one N atom replacing one O atom in a-Ga2O3, at an O site originally bonded to Ga at 1.86 Å, Ga at 1.86 Å, Ga at 1.91 Å by r2SCAN (remark: a learned potential made the glass; not checked against measurements, and a related check on crystals missed; one site in one model; includes a lasting rearrangement of the glass) → transition level above valence band (+1/-1) 1.55 eV
polar orthorhombic (Pca21) HfO2 with Gd on 6.25% of the cation sites, Si on 3.12% of the cation sites and compensating vacancies on 1.56% of the O sites, stress-free, one quasi-random Hf29Gd2SiO63 cell, uniform polarization reversal through the tetragonal structure by PBEsol (remark: not checked against measurements) → switching barrier 52.0 meV per formula unit, energy of the reversed state relative to the start, with the dopants left in place 31.3 meV per formula unit, spontaneous polarization (half the charge switched along c) 46.0 μC/cm²
Pt_Co in CoAl(110) (Al/Co-terminated, site depth 2.1 Å) by rev-vdW-DF2 (remark: this method missed its lab check on pure metals) → substitution energy (Pt taken from solid Pt, Co returned to ferromagnetic solid Co) -0.81 eV, segregation energy (from the like site 4.1 Å deep, negative if this site is favored) -0.26 eV
stack of α-In2Se3-type Ga2Se3 (fourfold side down), α-In2Se3-type Ga2Se3 (fourfold side down) and α-In2Se3-type Ga2Se3 (fourfold side up) (bottom to top) in AbBcA BcCaB CbAaC stacking, sites lettered from the bottom, anions in capitals by optB86b-vdW (remark: not checked against measurements; rough, as the gap is nearly or fully closed) → mean electrostatic potential at layer 2's atoms minus layer 1's (from the bottom) -908.6 mV, mean electrostatic potential at layer 3's atoms minus layer 2's (from the bottom) 69.7 mV
the gas-phase dissociative ionization e⁻ + Ta(NtBu)Br2 → TaBr2 + NtBu⁺ (rearranged) + 2 e⁻ by PBE0-D3(BJ)//ωB97X-D3(BJ) (remark: not checked against measurements; a ground state's spin is unsure) → thermochemical threshold energy at 0 K 11.99 eV
gaseous LaCp3(NCMe), NCMe: acetonitrile by PBE0-D3(BJ) → shortest La-C distance (centre to ligand) 2.822 Å, longest La-C distance (centre to ligand) 2.851 Å, La-N distance (centre to ligand) 2.675 Å, intrinsic atomic orbital charge on the central La 1.07 e, Bader charge on the central La 1.90 e
model native oxide of Mo: a-MoO3, 4.1 OH nm⁻², reaction O-H* + Ru(tmm)(CO)3 → O-Ru(CO)3(tmm·H)* (Ru(tmm)(CO)3 = tricarbonyl(trimethylenemethane)ruthenium) at a full inhibitor layer of acetic acid (bound by AcOH + OH* → C2H3O2* + H2O; 4.1 per nm²), less one molecule per cell,, 1.46 nm² cell, gas at 10 Pa by transition-state theory on r2SCAN+rVV10 (remark: not checked against measurements; a structure isn't fully relaxed; from a constrained structure, not a true saddle; one patch of a glass that a learned potential made; the reference layer relaxed to a lower form; with estimated vibrations) → Arrhenius activation energy of the reaction from the adsorbed state (250 °C) 0.95 eV, log10 of the prefactor of the reaction from the adsorbed state in s⁻¹ (250 °C) 13.2, log10 of the rate constant of the reaction from the adsorbed state in s⁻¹ (250 °C) 4.1, log10 of the reverse rate constant in s⁻¹ (250 °C) 3.2, log10 of the forward rate per site in s⁻¹, ignoring the reverse reaction (250 °C) -4.9
NbBr5 (space group Pnma, #62) by RPBE//rev-vdW-DF2 (remark: not checked against measurements) → harmonic enthalpy of formation at 298 K (from solid Nb and Br2 gas at 1 bar) -0.843 eV/atom
Cl⁻ production by DEA to gas-phase MgHCl with MgH as the neutral fragment by ωB97M-V//ωB97X-D3(BJ) (remark: not checked against measurements) → thermochemical threshold energy at 0 K 1.36 eV
β-phase Si3N4 (0001) surface with areal densities of 6.0 NH2/nm² and 6.0 NH/nm², band of the rock of NH2 bonded to Mo (one mode per cell) at the reacting site after the step N-MoCl4* + NH3 → N-MoCl3(NH2)* + HCl (earlier: MoCl5 binds at N-H and loses Cl as HCl; one surface proton had also moved), 1.5 nm² cell by r2SCAN+rVV10 (remark: such values missed their lab check in r2SCAN+rVV10; the product may have lower forms) → harmonic wavenumber 769 cm-1, harmonic wavenumber with D in place of H 576 cm-1
gas-phase reaction MoO2Cl2(PMe3) → MoO2Cl2 + PMe3 by a collision-limit estimate on PBE0-D3(BJ) (remark: not checked against measurements) → log10 of an upper bound on the high-pressure rate constant in s⁻¹ (200 °C) 6.7, log10 of an upper bound on the high-pressure rate constant in s⁻¹ (300 °C) 8.8, log10 of an upper bound on the high-pressure rate constant in s⁻¹ (400 °C) 10.2
protonolysis reaction TaCl5(g) + H2O2(g) → Ta(OOH)Cl4(g) + HCl(g) by ωB97M-V//ωB97X-D3(BJ) (remark: this method missed its lab check on transition metals' reaction enthalpies) → reaction enthalpy at 298 K -22.5 kJ/mol, Gibbs energy of reaction at 100 °C and 1 bar -18.3 kJ/mol, Gibbs energy of reaction at 200 °C and 1 bar -17.4 kJ/mol, Gibbs energy of reaction at 300 °C and 1 bar -16.7 kJ/mol, Gibbs energy of reaction at 400 °C and 1 bar -16.0 kJ/mol
oxygen-deficient ferroelectric o-phase HfO2 (Pca2_1), uncompensated, O-site vacancy fraction 1.56%, stress-free, Hf32O63 cell, uniform polarization reversal through the tetragonal structure by r2SCAN+rVV10 (remark: not checked against measurements) → switching barrier 83.1 meV per formula unit, energy of the reversed state relative to the start, with the dopants left in place 0.0 meV per formula unit, spontaneous polarization (half the charge switched along c) 54.7 μC/cm²
gaseous P(vinyl)3, name: trivinylphosphine by ωB97X-D3(BJ) → P-C distance (center to ligand) 1.818 Å, smallest C-P-C angle 99 degrees, largest C-P-C angle 101 degrees
gas-phase electron-impact dissociative ionization e + HfCl3(NH3) → HfCl3⁺ + NH3 + 2e by B2GP-PLYP-D3(BJ)//ωB97X-D3(BJ) (remark: not checked against measurements) → thermochemical threshold energy at 0 K 8.77 eV
rutile SnO2, N_O–N_O pair, in its lowest form at each charge by HSE06 (remark: the supercell may bias an open shell's anisotropy; not checked against measurements) → change in formation energy at a hydrostatic volume change of -1.5% (charge -1, Fermi level at the valence band top) 119 meV, change in formation energy at a hydrostatic volume change of +1.5% (charge -1, Fermi level at the valence band top) -118 meV, change in formation energy at -2% biaxial strain in the (001) plane (charge -1, Fermi level at the valence band top) 188 meV, change in formation energy at +2% biaxial strain in the (001) plane (charge -1, Fermi level at the valence band top) -169 meV, change in formation energy at -1% strain under uniaxial stress along [100] in the most favourable orientation (charge -1, Fermi level at the valence band top) 8 meV, change in formation energy at +1% strain under uniaxial stress along [100] in the most favourable orientation (charge -1, Fermi level at the valence band top) -29 meV